At the DFT-PBE level, N3 Ta1 W2(101̄0) (P6̄2m) (d_slab = 17.3 Å) shows a workfunction of 4.6 eV. According to DFT-PBE, Al3 Cu2 In1 Ni2 (I4mm) has an enthalpy of formation of -0.3 eV atom⁻¹. At the DFT-PBEsol level, Ge2 Pb1 Sn1 (Pm) shows an enthalpy of formation of 0.2 eV atom⁻¹. At the SevenNet-0 (machine-learned potential) level, Ge1 O4 Si1 (C222₁) shows an alloy formation enthalpy from the P41212 parent compounds GeO₂ and SiO₂ of 13.87 meV per atom. According to RPBE, a neutral Ta vacancy in K3Ta2NbO9 (P-3m1) (30-atom cell) has a total spin moment per cell of 5 μ_B and a maximum site-projected spin moment of 0.870 μ_B. At the rev-vdW-DF2 level, the (11-20) surface of MoSiC2 (P63mc) (4.7 Å film) (remark: doubtful: it includes the strain energy of another functional's geometry) shows a surface energy of 2.0 J/m^2. At the PBE+D3(BJ) level, niobium oxide diiodide (C2) shows a mean atomic volume of 27 Å^3/atom. Experiment gives Ga1 In1 O3 (β-Ga2O3 type, C2/m) a band gap of 3.3 eV (approximate). At the DFT (LDA) level, Ga1 In1 O3 (P6₃/mmc) shows a calculated widest gap in the density of states around EF of 1.132 eV and a calculated highest occupied to lowest unoccupied eigenvalue gap of 1.132 eV. According to DFT-PBEsol, a (101̄0) thin film of gallium antimonide (thickness ≈ 11 Å) has an ionization energy of 4.5 eV. According to DFT-PBEsol, Ir1 Pd3(010) (P2₁/m) (d_slab = 5.8 Å) has a density of electronic states g(E) within roughly 0.2 eV on either side of the Fermi level of 1.889 states/eV per atom. According to DFT (r2SCAN), the Sn_Cr defect in calcite-type chromium borate (substituted fraction x = 1/8) has a calculated widest gap in the density of states around EF of 2.217 eV and a calculated highest occupied to lowest unoccupied eigenvalue gap of 0.000 eV. In the lab, TiO2 (rutile, P42/mnm) shows a mean surface energy of 2.2 J/m² (anhydrous surface). At the DFT-PBEsol level, a (100) slab of titanium dioxide(B) (C2/m) (d_slab = 11.8 Å) (remark: doubtful: it includes the strain energy of another functional's geometry) shows a surface energy of 0.8 J/m^2. According to DFT (r2SCAN), Hf1 O14 Sn1 Ti2 Y4 (C2/m) has an avg. distance from Ti to its 6 NNs of 1.963 Å and an avg. distance from Hf to its 6 NNs of 2.058 Å. At the DFT (LDA) level, Al substituting for Mg (site 1 of 2) in MgZnO2 (Cm) (1 in 9) (remark: doubtful: it includes the strain energy of another functional's geometry) shows a substitutional energy of -0.5 eV. At the DFT-PBE level, the neutral Mgᵢ defect in Mg3 Mn1 Te4 (P4̄m2) (32-atom cell, chemical potentials of the pure elements) shows an energy of formation of 0.7 eV. According to PET-MAD-S 1.6+D3(BJ) (machine-learned potential), Al1 N2 Sc1(110) (P4/mmm) (d_slab = 6.4 Å) has a surface energy of 1.6 J/m^2.